compound, space group, method, result
C5H5CoN5O3, P-1, r2SCAN+rVV10, electron DOS mass m_de 7.7 m_0; effective density of states at the conduction band edge at room temperature 5.3e+20 cm⁻³; spacing of the two lowest conduction bands in the spin channel of the CBM 0.01 eV; hole eff. mass 8.4 m_0; hole DOS mass m_dh 8.1 m_0; VB effective density of states at room temperature 5.7e+20 cm⁻³
K2U2VSe6, C2/m, r2SCAN+rVV10, electron DOS mass m_de 2.0 m_0; effective density of states at the conduction band edge at room temperature 7e+19 cm⁻³; spacing of the two lowest conduction bands in the spin channel of the CBM 0.11 eV; energy distance to the bottom of the conduction band of opposite spin 1.11 eV; hole eff. mass 2.0 m_0; hole DOS mass m_dh 3.4 m_0
MnAlGeO5, Pnnm, r2SCAN+U, electron DOS mass m_de 7.8 m_0; effective density of states at the conduction band edge at room temperature 5.5e+20 cm⁻³; spacing of the two lowest conduction bands in the spin channel of the CBM 0.00 eV; hole eff. mass 2.9 m_0; hole DOS mass m_dh 3.4 m_0; VB effective density of states at room temperature 1.6e+20 cm⁻³
C14H10Ag2N2O9, C2/c, r2SCAN+rVV10, electron DOS mass m_de 4.9 m_0; effective density of states at the conduction band edge at room temperature 2.7e+20 cm⁻³; E_CB2 − E_CB1 0.00 eV; hole DOS mass m_dh 25 m_0; VB effective density of states at room temperature 3.2e+21 cm⁻³; splitting of the top two valence bands 0.00 eV
Ba2La2MgTi3O12, P-3, r2SCAN meta-GGA, electron DOS mass m_de 4.3 m_0; effective density of states at the conduction band edge at room temperature 2.2e+20 cm⁻³; E_CB2 − E_CB1 0.00 eV; hole eff. mass 4.6 m_0; hole DOS mass m_dh 4.8 m_0; VB effective density of states at room temperature 2.6e+20 cm⁻³
C14H12MnN6O6, P21/c, r2SCAN+rVV10, electron DOS mass m_de 6.5 m_0; effective density of states at the conduction band edge at room temperature 4.1e+20 cm⁻³; spacing of the two lowest conduction bands in the spin channel of the CBM 0.00 eV; energy distance to the bottom of the conduction band of opposite spin 0.02 eV; hole DOS mass m_dh 14 m_0; VB effective density of states at room temperature 1.3e+21 cm⁻³
C8H12N2O3, P21, r2SCAN+rVV10, electron DOS mass m_de 6.1 m_0; effective density of states at the conduction band edge at room temperature 3.8e+20 cm⁻³; E_CB2 − E_CB1 0.00 eV; hole eff. mass 4.8 m_0; hole DOS mass m_dh 4.2 m_0; VB effective density of states at room temperature 2.1e+20 cm⁻³
WMo2Se2S4, P3m1, r2SCAN+rVV10, electron DOS mass m_de 2.0 m_0; effective density of states at the conduction band edge at room temperature 7.2e+19 cm⁻³; E_CB2 − E_CB1 0.02 eV; hole eff. mass 0.79 m_0; hole DOS mass m_dh 1.7 m_0; VB effective density of states at room temperature 5.5e+19 cm⁻³
KPb2CeSe4 (potassium lead cerium selenide), P2/m, r2SCAN+rVV10, electron DOS mass m_de 13 m_0; effective density of states at the conduction band edge at room temperature 1.2e+21 cm⁻³; spacing of the two lowest conduction bands in the spin channel of the CBM 0.00 eV; hole DOS mass m_dh 27 m_0; VB effective density of states at room temperature 3.6e+21 cm⁻³; separation of the two highest valence bands in the VBM spin channel 0.43 eV
Li2MnBr4, Cmmm, r2SCAN+U, electron DOS mass m_de 3.8 m_0; effective density of states at the conduction band edge at room temperature 1.9e+20 cm⁻³; spacing of the two lowest conduction bands in the spin channel of the CBM 0.46 eV; hole eff. mass 1.7 m_0; hole DOS mass m_dh 5.8 m_0; VB effective density of states at room temperature 3.5e+20 cm⁻³
Li2VF5·H2O, P-1, r2SCAN+U, electron DOS mass m_de 36 m_0; effective density of states at the conduction band edge at room temperature 5.3e+21 cm⁻³; spacing of the two lowest conduction bands in the spin channel of the CBM 0.00 eV; energy distance to the bottom of the conduction band of opposite spin 1.25 eV; hole eff. mass 38 m_0; hole DOS mass m_dh 13 m_0
Cr4OF11, P1, r2SCAN+U, electron DOS mass m_de 25 m_0; effective density of states at the conduction band edge at room temperature 3.1e+21 cm⁻³; spacing of the two lowest conduction bands in the spin channel of the CBM 1.67 eV; hole DOS mass m_dh 23 m_0; VB effective density of states at room temperature 2.7e+21 cm⁻³; separation of the two highest valence bands in the VBM spin channel 0.38 eV